Simulation summary

With HSE06 on r2SCAN geometries, we obtain for an O atom (bonded to 3 In and 1 Ga; 3.93 Å from the defect) at an O vacancy (charge 0; the missing O was bonded to 3 In; nearest metals In at 1.7 Å, In at 2.0 Å, In at 2.2 Å, In at 3.2 Å and In at 3.3 Å) in amorphous In-Ga oxide (In:Ga = 2:1) (remark: such values missed their lab check; a learned potential made the glass) a ¹⁷O quadrupole coupling C_Q (eQV_zz/h) of -3.30 MHz.
Calculations on an O atom (of a hydroxyl; neighbours Ga at 1.86 Å (which has 4 O), Zn at 2.16 Å (4 O), Zn at 2.20 Å (4 O); H at 1.046 Å; 1.05 Å from the defect) at interstitial H (charge -1; as a hydroxyl; nearest metals Ga at 2.3 Å, Zn at 2.4 Å, Zn at 2.6 Å, Zn at 2.7 Å and Zn at 2.9 Å) in amorphous gallium-zinc oxide (1:1 Ga:Zn) with HSE06 on r2SCAN geometries (remark: such values missed their lab check; a learned potential made the glass; metals trap two of the electrons; the sign means little, as η is near 1) yield a ¹⁷O quadrupole coupling C_Q (eQV_zz/h) of 3.82 MHz and an electric-field-gradient (EFG) asymmetry η of 0.75.
With LAK on r2SCAN geometries, we obtain for an O atom (bonded to 1 In and 3 Zn; 3.42 Å from the defect) at interstitial H (charge +1; as a hydroxyl; nearest metals Zn at 2.3 Å, Zn at 2.4 Å, Zn at 2.5 Å, Zn at 2.5 Å and Zn at 2.8 Å) in amorphous indium-zinc oxide (1:5 In:Zn) (remark: such values missed their lab check; a learned potential made the glass) a ¹⁷O quadrupole coupling C_Q (eQV_zz/h) of 2.14 MHz.
With LAK on r2SCAN geometries, we obtain for an O atom (bonded to 2 In and 1 Zn; 2.88 Å from the defect) at an O vacancy holding two H (charge 0; as two H on metals; the missing O was bonded to 4 In; nearest metals In at 2.1 Å, In at 2.2 Å, In at 2.3 Å, In at 2.4 Å and Ga at 3.2 Å) in amorphous In-Ga-Zn-O (In:Ga:Zn = 4:1:1) (remark: such values missed their lab check; a learned potential made the glass) a ¹⁷O quadrupole coupling C_Q (eQV_zz/h) of 3.71 MHz.
Calculations on an O atom (bonded to 1 In, 2 Ga and 1 Zn; 3.49 Å from the defect) at interstitial H (charge -1; as H on metal; nearest metals Ga at 1.7 Å, Zn at 1.8 Å, Zn at 2.3 Å, Ga at 2.4 Å and Ga at 3.5 Å) in amorphous In-Ga-Zn-O (In:Ga:Zn = 1:1:2) with LAK on r2SCAN geometries (remark: such values missed their lab check; a learned potential made the glass; usually not the lowest form at this charge; the sign means little, as η is near 1) yield a ¹⁷O quadrupole coupling C_Q (eQV_zz/h) of -1.94 MHz.
Calculations on an O atom (bonded to 1 In, 2 Ga and 1 Zn at 1.85 to 2.33 Å) in amorphous In-Ga-Zn-O (In:Ga:Zn = 2:3:1) (quenched, defect-free, sample ID 4) with HSE06 on r2SCAN geometries (remark: such values missed their lab check; a learned potential made the glass) yield a ¹⁷O quadrupole coupling C_Q (eQV_zz/h) of 2.70 MHz.
Calculations on an O atom (bonded to 1 In and 2 Ga; 3.28 Å from the defect) at an O vacancy holding one H (charge -1; as H on metal; the missing O was bonded to 3 Ga; nearest metals Ga at 1.6 Å, Ga at 1.7 Å, Ga at 2.1 Å, Ga at 3.4 Å and Ga at 3.5 Å) in amorphous In-Ga-Zn-O (In:Ga:Zn = 1:4:1) with HSE06 on r2SCAN geometries (remark: such values missed their lab check; a learned potential made the glass; metals trap two of the electrons, and in HSE06 such forms are almost never as stable as charge +1) yield a ¹⁷O quadrupole coupling C_Q (eQV_zz/h) of 5.58 MHz.
With LAK on r2SCAN geometries, we obtain for an O atom (bonded to 3 Ga; 3.24 Å from the defect) at interstitial H (charge -1; as a hydroxyl; nearest metals Ga at 2.3 Å, Ga at 2.5 Å, Ga at 2.5 Å, Zn at 3.0 Å and Zn at 3.5 Å) in amorphous gallium-zinc oxide (1:2 Ga:Zn) (remark: such values missed their lab check; a learned potential made the glass; metals trap two of the electrons, and in HSE06 such forms are almost never as stable as charge +1) a ¹⁷O quadrupole coupling C_Q (eQV_zz/h) of 5.65 MHz.